fluorinated m-HfO2(001), with 7.6 bridging F per nm², after adsorbing 3.8 HF per nm², 1.05 nm² cell by r2SCAN+rVV10 (remark: the starting surface has a lower form) → q_O from Bader analysis before modification, averaged over surface O that will bond to 1 added H -1.22 e, mean QTAIM (Bader) atomic charge of surface O in the modified surface, 1 added H attached -1.29 e, average initial length of the O–Hf back bonds left unbroken by the modification, for surface O atoms that bond to 1 added H 1.942 angstrom, mean O–Hf back-bond length after modification, intact back bonds of surface O bonded to 1 added H 2.080 angstrom